RPBE on r²SCAN geometries predicts that the recoil ejection of OSiF2(OH) from the surface of α-cristobalite SiO2(101) with 4.9 F per nm², then modified (added HF: 3.7 per nm²) (kick along the outward normal to the group OSiF2(OH) as a whole, which has 1 O-Si bond to the surface and whose O lies 2.60 Å below the highest atom, 1.63 nm² cell at 0 K) (remark: not checked against measurements) has a single-point removal energy of neutral OSiF2(OH) with no geometry optimization of 5.90 eV.